Calculated properties

Q: What does r2SCAN+U+rVV10 give for Ti3SeBr4Cl3 (#143)?
A: The mean Bader charge (Ti) is 1.79 e, the mean Bader charge (Se) is -0.95 e, the mean Bader charge (Br) is -0.61 e and the mean Bader charge (Cl) is -0.67 e.

Q: What does r2SCAN give for AlNb5As2 (#140)?
A: The mean Bader charge (Nb) is 0.59 e, the mean Bader charge (Al) is -0.22 e and the mean Bader charge (As) is -1.36 e.

Task: estimate the r2SCAN result for Zr2HfO (#52).
Answer: mean Bader charge (Hf) 0.22 e, mean Bader charge (Zr) 0.64 e and mean Bader charge (O) -1.51 e

Q: What does r2SCAN give for In2Zr (#141)?
A: The mean Bader charge (Zr) is 1.10 e and the mean Bader charge (In) is -0.55 e.

Q: What does r2SCAN+U+rVV10 give for Ni(UO2)2(AsO4)2·12H2O (#2)?
A: The mean Bader charge (Ni) is 1.42 e, the mean Bader charge (U) is 3.09 e, the mean Bader charge (H) is 0.64 e, the mean Bader charge (As) is 2.86 e and the mean Bader charge (O) is -1.19 e.

Q: What does r2SCAN give for Rh9Cr2V (#123)?
A: The mean Bader charge (V) is 1.30 e, the mean Bader charge (Cr) is 1.02 e and the mean Bader charge (Rh) is -0.37 e.

Q: What does r2SCAN give for IrK4H6 (#229)?
A: The mean Bader charge (K) is 0.71 e, the mean Bader charge (Ir) is 0.04 e and the mean Bader charge (H) is -0.48 e.

Q: What does r2SCAN give for Li3Mg2PdO6 (C2/m)?
A: The mean Bader charge (Li) is 0.90 e, the mean Bader charge (Mg) is 1.74 e, the mean Bader charge (Pd) is 1.52 e and the mean Bader charge (O) is -1.29 e.

Task: estimate the r2SCAN result for LaMg2In3 (P63/mmc).
Answer: mean Bader charge (La) 1.26 e, mean Bader charge (Mg) 1.33 e and mean Bader charge (In) -1.31 e

Task: estimate the r2SCAN+rVV10 result for KBiHgS3 (P21/m).
Answer: mean Bader charge (K) 0.84 e, mean Bader charge (Bi) 1.35 e, mean Bader charge (Hg) 0.47 e and mean Bader charge (S) -0.88 e

Q: What does r2SCAN+U+rVV10 give for VLiH4P4O14 (#2)?
A: The mean Bader charge (Li) is 0.94 e, the mean Bader charge (V) is 2.07 e, the mean Bader charge (H) is 0.67 e, the mean Bader charge (P) is 3.89 e and the mean Bader charge (O) is -1.52 e.

Task: estimate the r2SCAN result for Ga4InPd3Ba2 (#115).
Answer: mean Bader charge (Ba) 1.25 e, mean Bader charge (Pd) -0.87 e, mean Bader charge (In) -0.04 e and mean Bader charge (Ga) 0.04 e